First-principles data

[PBEsol+DMFT] Cu3Au-type PtNi3, +3% uniaxial strain along [110]: maximum long-time d-shell magnetic moment in the paramagnetic phase = 0.325 μ_B, instantaneous d-shell moment (maximum over sites) = 1.056 μ_B, effective mass enhancement = 1.982
[PBEsol+DMFT] ZnLa2MnO6 (R-3, no. 148): maximum long-time d-shell magnetic moment in the paramagnetic phase = 2.948 μ_B, instantaneous d-shell moment (maximum over sites) = 3.154 μ_B